{"formula": "Mg₈Cu₂Au", "sg": "C2/m, No. 12", "xc": "DFT (r2SCAN)", "D(E_F) [per eV per atom]": 0.33}